crystal & symmetry & case & theory & remark & result \\
\hline
FeB4 & Pnnm & (010) surface, 13.2 Å film & r2SCAN+rVV10 & doubtful: it includes the strain energy of another functional's geometry & E_surf 3.88 J m-2 \\
Pt₂Si₃ & P6₃/mmc & (0001) facet, t_film = 6.0 Å & rev-vdW-DF2 & doubtful: it includes the strain energy of another functional's geometry & E_surf 1.37 J m-2 \\
CsCl-type ruthenium aluminide & - & (110) facet, t_film = 6.3 Å & AM05 & - & workfunction 4.55 eV \\
WSSe & R3m & free-standing 2D crystal, 2 ML & WC & - & m_h* (harmonic average over directions) 0.909 mₑ \\